Ni5Te4 (space group Pmm2, no. 25) / DFT-r2SCAN / rms Fermi velocity: 3.48 10⁵ m/s / ωp,a: 3.69 eV / b-axis plasma energy ħω_p: 2.75 eV / c-axis plasma frequency: 2.23 eV
FeSi (space group Pm-3m) / DFT-r2SCAN / electron–phonon coupling constant times mean square phonon energy (r2SCAN, including any spin–orbit correction): 35 meV² / Allen-Dynes logarithmic average frequency ωln (r2SCAN, any SOC correction included): 16.9 meV
ZrCu3O4 (space group C2/m, no. 12) / Meep, on r2SCAN+U with the gap of HSE06 / wire-grid extinction ratio (ER) at λ = 193 nm: 30.0 dB / WGP transmission T (λ = 193 nm): 29 %
InZn2AgTe4 (space group I-42m, no. 121) / r2SCAN+rVV10 / formation energy: -0.42 eV/atom